[PBE] CsLuS2 (R-3m): theoretical E_g^dir = 2.77 eV
[r²SCAN+rVV10] orthorhombic disulfur dichloride (Fdd2, no. 43): heat of formation = -0.2 eV atom⁻¹